Simulation summary

formula; space group; system; functional; result
ε-Cu₃Sn; Pmmn; +1.5% biaxial strain parallel to (001); PET-OMAD-S (machine-learned potential); "energy relative to the unstrained structure 2.857 meV/atom; average of the two in-plane principal stresses (tension taken as positive) 2.107 GPa"
WReO6; P4/mmm; +3% uniaxial strain along [001]; PET-OMAD-S (machine-learned potential); "energy relative to the unstrained structure 21.11 meV/atom; stress along the uniaxial loading direction (positive for tension) 16.00 GPa"
Ta2WMo2; Fmmm; -0.8% uniaxial strain along [001]; EAM (force field); "energy relative to the unstrained structure 0.917 meV/atom; stress along the uniaxial loading direction (positive for tension) -2.222 GPa"
LaNdO₃; P3m1; -0.8% biaxial strain parallel to (0001); SevenNet-l3i5 (machine-learned potential); "energy relative to the unstrained structure 1.510 meV/atom; average of the two in-plane principal stresses (tension taken as positive) -1.889 GPa"
MnFe₂; P3̄m1; biaxially strained by +1.5% in the (0001) plane, cell otherwise fixed; MEAM (force field); "energy relative to the unstrained structure 5.449 meV/atom; average of the two in-plane principal stresses (tension taken as positive) 4.715 GPa"
ordered Ga₁.₅Al₀.₅O₃; R3; uniaxial [11̄00] strain of +1.2%; MACE-MPA-0+D3(BJ) (machine-learned potential); "energy relative to the unstrained structure 1.245 meV/atom; stress along the uniaxial loading direction (positive for tension) 3.481 GPa"
Cd2SeTe; R3m; +3% biaxial strain in the (0001) plane, other dimensions held; PET-OMat-S (machine-learned potential); "energy relative to the unstrained structure 15.55 meV/atom; average of the two in-plane principal stresses (tension taken as positive) 2.352 GPa"
InGa₂AlO₆; Cm; +1% biaxial strain parallel to (010); MACE-MPA-0 (machine-learned potential); "energy relative to the unstrained structure 1.983 meV/atom; average of the two in-plane principal stresses (tension taken as positive) 2.716 GPa"
WMoSe₂Te₂; P6̄m2; -0.5% biaxial strain parallel to (0001); r2SCAN+D3(BJ); "energy relative to the unstrained structure 0.761 meV/atom; average of the two in-plane principal stresses (tension taken as positive) -0.981 GPa"
Nb; Im-3m; +1.5% biaxial strain in the (001) plane; PET-OMAD-S (machine-learned potential); "energy relative to the unstrained structure 3.955 meV/atom; average of the two in-plane principal stresses (tension taken as positive) 2.434 GPa"
Cs2TeI6; Fm-3m; +2% uniaxial strain along [111]; DFT-LDA; "energy relative to the unstrained structure 1.237 meV/atom; stress along the uniaxial loading direction (positive for tension) 0.498 GPa"
B₂NP; Cm; +1.5% biaxial strain parallel to (001); MACE-MPA-0 (machine-learned potential); "energy relative to the unstrained structure 3.832 meV/atom; average of the two in-plane principal stresses (tension taken as positive) 4.600 GPa"